Computed values

compound; symmetry; system; functional; result
Cs2HgPo2; C2/m; +1% axial strain in the [001] direction; PET-MAD-S 1.6 (machine-learned potential); "strain energy 0.499 meV per atom; tension-positive uniaxial stress 0.106 GPa"
Au4BC; P4/mmm; -; DFT (r2SCAN); formation enthalpy 1.16 eV per atom